{"formula": "amorphous InGaZnO4 (cooled at 270 K/ps)", "case": "O atom (neighbours Zn at 1.84 Å (which has 3 O), In at 2.09 Å (6 O), In at 2.11 Å (6 O); 3.0 Å from the defect) at an O vacancy (charge 0; the missing O was bonded to 1 In, 1 Ga and 2 Zn; nearest metals Ga at 1.7 Å, In at 1.8 Å, Zn at 2.5 Å, Zn at 2.6 Å and Ga at 3.4 Å), 1 eV broadening, energy scale calibrated to ZnO's measured peak", "xc": "LAK with a full core hole on r2SCAN geometries", "remark": "such values missed their lab check; a learned potential made the glass", "photon energy at which the O K-edge absorption cross section first reaches 0.25 Mb [eV]": 531.37, "centre of gravity of the oxygen K-edge X-ray absorption spectrum over 528–548 eV [eV]": 538.35, "1st peak energy in O K-XANES (of 2 peaks) [eV]": 533.3, "position of the 2nd of 2 oxygen K-edge absorption peaks [eV]": 540.7}